First-principles data

| compound | space group | case | functional | remark | result |
|---|---|---|---|---|---|
| elementary step Co(CO)2* → Co(CO)* + CO* on CoAl(110) (Al/Co termination) precovered with 5.5 AlCl per nm² | - | 0.91 nm² cell | rev-vdW-DF2 | this method puts whole depositions too far uphill; the layer rearranges into a higher form than its reference, and a lower one may exist | surface reaction energy ΔE, each adsorbate in its own cell -0.31 eV |
| reaction Mo(CH2CHCH2)Cp(CO)2* + H* → MoCp(CO)2* + CH3CHCH2* on Mo(111) | - | - | harmonic transition-state theory on RPBE//rev-vdW-DF2 | the saddle is only one stage's, and another may be higher; the barrier may be far too high, as the path may not begin at the reactant's lowest pose; DFT didn't follow the whole path | log10 of the site-normalized forward rate constant in s⁻¹ at unit coverages, 200 °C 1.2; log10 of the site-normalized forward rate constant in s⁻¹ at unit coverages, 300 °C 3.4; log10 of the site-normalized forward rate constant in s⁻¹ at unit coverages, 400 °C 4.9; log10 of the reverse rate constant in s⁻¹ at 300 °C, per site at unit coverages 1.1 |
| α-phase Al2O3(0001) surface after hydroxylation, with an areal density of bridging OH of 15.3 nm⁻² | - | reaction O-AlMe(OiPr)* + OH → O-Al(OH)(OiPr)* + Me (ligand's substitution by a radical; following O-H* + AlMe2(OiPr) → O-AlMe(OiPr)* + CH4; the grafted Al is bonded to one O and one OH of the surface), 1.37 nm² cell | r2SCAN+rVV10 | - | product-state bond length of the newly formed Al–O bond 1.74 Å |
| gas-phase e⁻ + AsCl2(hmds) → [AsCl2]⁺ + hmds + 2 e⁻ (dissociative electron-impact ionization) | - | hmds: bis(trimethylsilyl)amido | PBE0-D3(BJ)//ωB97X-D3(BJ) | not checked against measurements | minimum energy thermochemically required for the reaction at 0 K 11.79 eV |
| Ni(CH2CHCH) on the Ni/Si-terminated NiSi(010) surface (b < a < c setting) | - | - | rev-vdW-DF2 | this method missed its lab check | formation energy relative to Ni(s), CH4(g) and H2(g) 1.84 eV |
| reaction Ru(EtCp)2* → Ru(cyclo[C(CHCH3)CHCHCHCH])(EtCp)* + H* on Ru(0001) precovered with 3.8 CO per nm² | - | 1.59 nm² cell | RPBE//rev-vdW-DF2 | - | ΔΔE_TS (covered − clean, each vs. gas phase) 0.09 eV |
| ordered Hf0.5Zr0.5O2 | No. 7 | Hf-site Sc adjacent to Hf-site Y (ScHf–YHf), polar orthorhombic phase, Hf and Zr in alternate (001) planes, charge -1, spin 1/2, about C1 symmetry | hybrid DFT (HSE06) | this charge is never the stable one | total spin-up minus spin-down population of the Hf atoms -0.01 electrons; total spin-up minus spin-down population of the O atoms 1.03 electrons; total spin-up minus spin-down population of the Sc atoms -0.02 electrons; total spin-up minus spin-down population of the Y atoms 0.01 electrons; total spin-up minus spin-down population of the Zr atoms -0.02 electrons |
| titanium carbide | No. 225 | C-site Os (OsC), rich limits set by the pure elements or spontaneous vacancies, ignoring other compounds | RPBE on r2SCAN geometries | not checked against measurements | solution energy of Os under Ti-rich conditions, relative to bulk Os 6.12 eV; solution energy of Os under C-rich conditions, relative to bulk Os 6.62 eV |
| β-Si3N4(0001) terminated with 6.0 NH2 and 6.0 NH groups per nm² | - | reaction N-H* + SiH3(NEt2) → N-SiH3* + HNEt2 (first ligand exchange), 1.50 nm² cell | HSE06-D3(BJ)//r2SCAN+rVV10 with a CCSD(T) cluster correction | r2SCAN+rVV10 missed its lab check on barriers | energy barrier relative to the adsorbed reactants 1.37 eV; transition-state energy relative to the separated reactants 0.81 eV; backward activation energy from the adsorbed product complex 1.57 eV; overall barrier Eb (biggest climb from any state to a downstream state, up to and including desorption) 1.37 eV |
| BAs (F-43m) with Si on 1.56% of the B sites (5.7×10²⁰ cm⁻³) | - | periodic array of neutral dopants, at the undoped r2SCAN lattice, no spin-orbit coupling | HSE06 on r2SCAN geometries | this method missed its lab check | calculated electron-induced band gap change in the pristine host (jellium model, equal carrier density) -0.019 eV; conductivity effective mass of the undoped host with an equal electron concentration in jellium 0.323 m_e; unscreened free-carrier plasma energy of the undoped crystal with as many electrons and a uniform neutralising background 1.56 eV |
| wz-ZnO with Sc and compensating vacancies on 8.33% and 4.17% of the cation lattice sites, respectively | - | stress-free, one quasi-random Zn42Sc4O48 cell, lowest unconstrained path found for polarization reversal in 48 formula units | DFT (PBEsol) | not checked against measurements | transition-state energy for polarization switching, relative to the initial polar state 38.0 meV per formula unit |
| gas-phase formation of GaH2(CH3) and SiH3CH3 from GaH(CH3)2 and SiH4 via ligand exchange | - | - | transition-state theory with Eckart tunneling on CCSD(T)//ωB97X-D3(BJ) | not checked against measurements; its basis overbinds saddles with such heavy atoms, so the barrier is probably too low | common logarithm of the high-pressure limiting rate coefficient in cm³ molecule⁻¹ s⁻¹ at 100 °C -30.2; common logarithm of the high-pressure limiting rate coefficient in cm³ molecule⁻¹ s⁻¹ at 200 °C -26.6; common logarithm of the high-pressure limiting rate coefficient in cm³ molecule⁻¹ s⁻¹ at 300 °C -24.3; common logarithm of the high-pressure limiting rate coefficient in cm³ molecule⁻¹ s⁻¹ at 400 °C -22.7 |
| initially bare 4H-SiC(11-20), after adsorbing 22.4 H per nm² | - | reaction H(g) → H(surface), 1.07 nm² cell | HSE06//r2SCAN+rVV10 | r2SCAN+rVV10 missed its lab check on metals; a rebuilt layer, which a real surface needn't reach | mean reaction energy between zero coverage and this coverage -3.09 eV |
| amorphous In-Zn-O with In:Zn = 1:2 | - | O atom (neighbours Zn at 1.98 Å (which has 4 O), In at 2.18 Å (5 O), In at 2.23 Å (6 O), Zn at 2.24 Å (3 O); 3.2 Å from the defect) at an O vacancy (charge 0; the missing O was bonded to 3 Zn; nearest metals Zn at 1.5 Å, Zn at 1.7 Å, Zn at 1.7 Å, Zn at 2.9 Å and Zn at 3.2 Å) | r2SCAN with half a core hole | such values missed their lab check; a learned potential made the glass | O K-edge XAS onset shift vs. the same atom in the defect-free structure -0.34 eV; O K-edge absorption centroid shift relative to the same atom without the defect -0.20 eV |
| amorphous InGaZnO4 of low density (5.24 g/cm³) | - | Ga atom (bonded to 4 O; to 5 O without the defect; 2.60 Å from the defect) at an O vacancy with one H 3.1 Å away (charge -1; as H on metal; the missing O was bonded to 1 In, 2 Ga and 1 Zn; the metals nearest to the vacant site are Zn at 1.6 Å, In at 2.0 Å, Ga at 2.3 Å, In at 3.2 Å and Ga at 3.4 Å) | DFT (r2SCAN) | such values missed their lab check; a learned potential made the glass; it may ionize in a larger cell; metals trap two of the electrons, and in HSE06 such forms are almost never as stable as charge +1; the sign means little, as η is near 1 | ⁷¹Ga C_Q -20.7 MHz; asymmetry parameter η of the electric field gradient tensor 0.90 |
| β-ZrF4(100) with one added ZrF4 unit | - | reaction Zr(OH)4* → Zr(OH)4(g) at the added Zr atom (originally bonded to 6 F), 1.54 nm² cell | RPBE//r2SCAN+rVV10 | not checked against measurements | energy required for desorption of the etch product 0.02 eV |
| hydroxylated (101) face of α-cristobalite SiO2 with 4.9 OH nm⁻² present as single silanols | - | band of the Si-O stretch of OH bonded to Hf and Si (one mode per cell) at the reacting site after the step O-HfI3* + H2S → O-HfI2(SH)* + HI (earlier: HfI4 binds at O-H and loses I as HI), 1.6 nm² cell | DFT (PBEsol) | not checked against measurements; the product may have lower forms | IR intensity per cell with the field normal to the surface 57 km/mol |
| monoclinic hafnium oxide | - | Hf-site Zr adjacent to a Cu interstitial defect (Zr(Hf)–Cu(i)), charge +2, spin 1/2, about C1 symmetry, nucleus: O with 1 Cu at 1.90 Å and 3 Hf at 2.14 to 2.20 Å, 1.9 Å from the atom with the most spin, the lower in isotropic coupling's size of 2 such | PBEsol on HSE06 geometries | - | ¹⁷O Fermi contact term -26.1 MHz; anisotropic part b of the ¹⁷O hyperfine interaction (A∥ = a_iso + 2b) -18.9 MHz; oxygen-17 quadrupole coupling constant (QCC) -3.68 MHz; local spin population from Voronoi analysis 0.112 electrons |
| amorphous In-Zn oxide (In:Zn = 1:5) | - | O atom (bonded to 2 In and 2 Zn; 3.76 Å from the defect) at interstitial H (charge -1; as a hydroxyl; nearest metals Zn at 2.3 Å, Zn at 2.3 Å, Zn at 2.6 Å, In at 2.6 Å and In at 2.6 Å) | HSE06 on r2SCAN geometries | such values missed their lab check; a learned potential made the glass; metals trap two of the electrons, and in HSE06 such forms are almost never as stable as charge +1 | ¹⁷O C_Q 1.51 MHz |
| RhCp(CO)2 + CH3CH2OH → Rh(CH3CH2O)(CO)2 + CpH (gas phase) | - | - | PW6B95-D3(BJ)//ωB97X-D3(BJ) | the same calculation in ωB97M-V missed its lab check on activation energies; the saddle lies below the separated products | enthalpy of activation at 298 K (singlet pathway, from separated reactants) 108.3 kJ/mol |
| wurtzite ZnO(10-10) with a hydroxylated surface: terminal OH 3.0 nm⁻², bridging OH 3.0 nm⁻², H2O 3.0 nm⁻² | - | reaction O-H* + Zr(NMe2)4 → O-Zr(NMe2)3* + HNMe2 (first ligand exchange), 1.34 nm² cell | r2SCAN+rVV10 | this method missed its lab check on barriers; a barrierless path may exist; a higher saddle may lie on the way; a lower path may exist; the saddle covers only a later part of the step | E_act, measured from the start of the reaction coordinate 0.19 eV; transition-state energy relative to the separated reactants -1.49 eV; max(Ej − Ei) over all states i and later states j of the reaction path, including the desorbed state 0.24 eV |
| bare GaAs(110) | - | etch step *GaCl2 + Cl2(g) → *GaCl2-Cl + Cl (on 1 As), where Cl is shared with Ga (Cl2 splitting its Cl-Cl bond; once the site has reacted with 2 Cl2), 1.35 nm² cell | r2SCAN+rVV10 | not checked against measurements | relative energy of the product (separated reactants = 0) -3.23 eV |
| rutile (titanium dioxide) | - | Ti-site Os (OsTi), charge -1, spin 1/2, about C2h symmetry | r2SCAN on HSE06 geometries | - | total spin-up minus spin-down population of the O atoms 0.24 electrons; total spin-up minus spin-down population of the Os atoms 0.74 electrons; total spin-up minus spin-down population of the Ti atoms 0.01 electrons |
| pristine tungsten (110) substrate | - | Ru atom (bonded to 6 C, and to 4 W of the surface) of intact adsorbed RuCp2, coverage 0.88 per nm² | RPBE ΔSCF on r2SCAN+rVV10 geometries | its lab check passed, but had no case like this; partly dissociated, with a bond stretched by over 18%; its calibration, in a metal, may not carry over; less sure for a transition metal in a compound | Ru 3d5/2 core-level binding energy (CLBE, Fermi-level reference, aligned to one measured peak) 279.80 eV |
| amorphous In-Zn oxide (In:Zn = 1:1) | - | O atom (bonded to 3 In and 1 Zn; 3.34 Å from the defect) at interstitial H (charge -1; as a hydroxyl; nearest metals Zn at 2.4 Å, Zn at 2.5 Å, Zn at 2.6 Å, Zn at 2.8 Å and In at 3.3 Å) | HSE06 on r2SCAN geometries | such values missed their lab check; a learned potential made the glass; it may ionize in a larger cell; metals trap two of the electrons, and in HSE06 such forms are almost never as stable as charge +1 | ¹⁷O C_Q -1.75 MHz |
| amorphous In-Ga-Zn oxide (In:Ga:Zn = 2:1:3) | - | In atom (bonded to 6 O; 2.80 Å from the defect) at interstitial H (charge -1; as a hydroxyl; nearest metals Zn at 2.5 Å, Zn at 2.6 Å, In at 2.8 Å, Ga at 3.0 Å and In at 3.2 Å) | LAK on r2SCAN geometries | such values missed their lab check, which had only other elements; a learned potential made the glass; it may ionize in a larger cell; metals trap two of the electrons, and in HSE06 such forms are almost never as stable as charge +1; includes a lasting rearrangement of the glass; the sign means little, as η is near 1 | ¹¹⁵In quadrupole coupling C_Q (eQV_zz/h) -195 MHz |
| Nb_3/θ-TaN(0001):NH (1 ML, on the next N sites) | - | lowest form found, unreacted with the surface | DFT (PBEsol) | the same calculation in r2SCAN+rVV10 missed its lab check; rests on an intact structure that is metastable against reacting with the surface; an idealized termination | energy gain per atom on clustering of isolated adatoms (positive if clustering is favorable) -0.42 eV; single-atom removal energy, referenced to an isolated adatom on the surface -0.83 eV; E_form per atom (vs. bulk metal) 2.22 eV |
| amorphous Ga-Zn-O with Ga:Zn = 1:1 | - | Zn atom (bonded to 4 O; to 6 O without the defect; 3.34 Å from the defect) at interstitial H (charge -1; as a hydroxyl; nearest metals Zn at 2.3 Å, Zn at 2.4 Å, Ga at 2.6 Å, Zn at 2.9 Å and Ga at 2.9 Å) | HSE06 on r2SCAN geometries | such values missed their lab check; a learned potential made the glass; metals trap two of the electrons; includes a lasting rearrangement of the glass | C_Q (e²qQ/h) of ⁶⁷Zn -15.0 MHz |
| S(ads) on the Si-terminated (021) face of ZrSi2 | - | axes c < a < b, 1.6 S atoms/nm², most stable site | BEEF-vdW on rescaled rev-vdW-DF2 geometries | the same calculation in rev-vdW-DF2 missed its lab check on pure metals | sulfur chemisorption energy (gas reference: H2S minus H2, exothermic negative) -1.99 eV |
| the reactant complex of the gas-phase abstraction RhH(PF3)4 + Cl → Rh(PF3)4 + HCl | - | doublet | ωB97X-D3(BJ) | - | interatomic distance R(Rh-H) for the bond cleaved during the reaction 1.58 Å; Mayer bond order of the Rh–H bond broken in the reaction 0.79; d(Cl–H) for the bond formed by the reaction 3.34 Å; Cl-H Mayer bond order (bond formed by the reaction) 0.00 |
| *RuO3 → *RuO2 + *O on the Al/Ru-terminated RuAl(110) facet | - | - | rev-vdW-DF2 | this method missed its lab check; the barrier may be far too high, as the top wasn't joined to the reactant; no saddle, as the path falls straight to the products | barrier along the proposed path, relative to the adsorbed reactant 0.36 eV; barrier along the proposed path, relative to the gas-phase reactant -5.00 eV |
| the 180° domain wall on (10-10) in wurtzite AgI | - | the zigzag inversion boundary IDB*, at +3% biaxial strain across the polar axis | HSE06 on r2SCAN+rVV10 geometries | not checked against measurements; the functionals may have ended in unlike forms of the wall | DW energy 86.5 mJ/m² |